Calculated properties

| formula | space group | method | remark | energy of mixing ΔE_mix (reference states: SiC and SiGe, both in space group F-43m) [meV atom⁻¹] |
|---|---|---|---|---|
| Si4GeC3 | P-43m | PW91 | - | 409.6 |
| Si4Ge3C | P-43m | AM05 | doubtful: it includes the strain energy of another functional's geometry | 263.3 |
| Si2GeC | P-4m2 | PBE | doubtful: the cell and its end members may not have kept one structure | 426.3 |